DFT results

When aqueous [Zn(C5H7O2)(H2O)4]⁺ (octahedral, singlet, ligand bound by 2 carbonyl O; ligand, in any protonation state: acetylacetonate) is calculated with ωB97M-V/SMD//B3LYP-D4 with no outer waters, the Wiberg bond order from Zn to the ligand's carbonyl O is 0.14, the lowest Wiberg index between zinc and an aqua ligand is 0.09 and the highest WBI among the Zn–H2O bonds is 0.10.

We ran ωB97M-V/SMD//B3LYP-D4 with no outer waters on aqueous [Zn(CH4N2O)(H2O)5]²⁺ (octahedral, singlet, ligand bound by 1 carbonyl O; ligand, in any protonation state: urea) and found that its Wiberg bond order from Zn to the ligand's carbonyl O is 0.14, its lowest Wiberg index between zinc and an aqua ligand is 0.10 and its highest WBI among the Zn–H2O bonds is 0.11.